Within rev-vdW-DF2, COOH/Mo(321) with 1.2 preadsorbed C6H5C2H5 per nm² (1.67 nm² cell, PhEt: ethylbenzene) (remark: this method missed its lab check on clean surfaces) is found to have a formation energy (gas-phase references: H2O, CH4, H2) of 0.31 eV.

Within harmonic transition-state theory on optB88-vdW//rev-vdW-DF2, SiH2N(CH3)2* → SiHN(CH3)2* + H* on Co/Si-terminated CoSi2(110) (remark: the same calculation in rev-vdW-DF2 missed its lab check on barriers) is found to have a 300 °C reverse rate constant per site at unit coverages, log10(k/s⁻¹) of 12.3.

Within r²SCAN+rVV10//rev-vdW-DF2, the dissociation of adsorbed CH2CHCH into adsorbed C2H2 and CH2 on the Al-terminated NiAl(100) surface (remark: not checked against measurements) is found to have a reaction energy with each species adsorbed separately of -0.37 eV.

Within HISS, an As dangling bond (backed by two Ga) with O in place of the As near the interface of Al2O3 on As-terminated GaAs(001) (0.7 Å beneath the top (001) surface of GaAs, As-terminated, in contact with Al2O3, interface 1) (remark: one site in one model; one charge is only metastable; the defect moves or rebonds away from this site; the carrier is trapped on other atoms nearby; its depth differs with its charge; the same calculation in HSE06 missed its lab check) is found to have a +2/+1 CTL relative to the GaAs VBM of -0.90 eV.

a Si dangling bond back-bonded to three O atoms near the interface of SiO2 on Si0.5Ge0.5(001) strained to Si (3.6 Å into the amorphous SiO2 from interface 2, total charge 0, reaction: Si-H + H′2 → Si-H′ + HH′) was studied in r²SCAN + harmonic transition-state theory (remark: one path at one site in one model; an end point may not be fully relaxed; the path dips below its end; only H's modes are counted; no tunnelling; the same calculation in HSE06 missed its lab check), where its deuterium kinetic isotope effect (kH/kD) for the backward reaction at 125 °C equals 1.8 and its deuterium kinetic isotope effect (kH/kD) for the backward reaction at 400 °C equals 1.9.

Within CCSD(T)//ωB97X-D3(BJ), the gas-phase reaction Al(CH3)3 + HBr → Al(CH3)2Br + CH4 (remark: the same calculation in ωB97M-V missed its lab check on activation energies; its basis overbinds saddles with such heavy atoms, so the barrier is probably too low) is found to have an enthalpy of the singlet transition state relative to the separated reactants at 298 K of -0.8 kJ/mol.

Within B2GP-PLYP-D3(BJ)//ωB97X-D3(BJ), the gas-phase dissociative ionization e⁻ + Ta(CH2SiMe3)Cl4 → Ta(CH2SiMe3)Cl3 + Cl⁺ + 2 e⁻ (remark: not checked against measurements) is found to have a minimum energy thermochemically required for the reaction at 0 K of 16.91 eV.

Within harmonic transition-state theory on RPBE//rev-vdW-DF2, CpRu(CO)2(C2H5)(ads) → CpRu(CO)2(C2H4)(ads) + H(ads) on Ru(0001) at a CO precoverage of 7.5 nm⁻² (surface cell area 1.59 nm²) (remark: may be too fast, as any rise to the separated fragments isn't counted; the reactant is unbound in this method, so this means little) is found to have a decadic logarithm of the forward rate coefficient in s⁻¹ at 200 °C of 0.2, a decadic logarithm of the forward rate coefficient in s⁻¹ at 300 °C of 2.4 and a decadic logarithm of the forward rate coefficient in s⁻¹ at 400 °C of 4.0.